Computed values

Formula & Symmetry & Case & Theory & Remark & Complex binding energy (energy released on pairing) for (F_O-O_i)⁺¹ from F_O⁺¹ + O_i⁰ [eV] \\
\hline
HfO2 & Pca21 & F on O's site next to interstitial O & r²SCAN & the host may rearrange around F_O–O_i(+1) & 0.15 \\